[rSCAN] InGa3As4 [No. 221]: calculated energy gap = 0.00 eV; vs lab value: In0.25Ga0.75As (alloy, F-43m): band gap 1.18 eV (film, strained on GaAs, optical measurement)
[r2SCAN+D4] Ga4Se3S [No. 26]: calculated energy gap = 1.57 eV
[hybrid DFT (HSE06)] YRhSb [F-43m]: calculated energy gap = 0.00 eV
[hybrid DFT (HSE06)] EuIn4 [No. 12], (110) surface plane, 8.8 Å film: calculated energy gap = 0.00 eV